4H-carborundum, In-for-C substitution, 4H polytype, hexagonal (h) C site, charge +2, 3 unpaired electrons | HSE06 (partly with r²SCAN force constants) + T-matrix (remark: not checked against measurements; the defect's scattering is probably a little low; a weak resonance can come from the cell's size; leaves out scattering by the defect's spin or reorientation; from a small supercell, whose images affect the defect strongly) | resonant phonon-scattering frequency: 2.9 THz